## LaCl3(10-10) surface, reaction La(acac)3* → La vacancy + La(acac)3(g) at a top La atom (originally bonded to 8 Cl), 1.96 nm² surface cell
r2SCAN+rVV10 results
remark: not checked against measurements
desorption energy of the etch product: 4.37 eV